crystal  symmetry  functional  remark  energy of mixing ΔE_mix (reference states: AlN and AlAs, both in space group Fm-3m) [meV per atom]
Al4As3N  Pm-3m  DFT-LDA  doubtful: the cell and its end members may not have kept one structure  522.7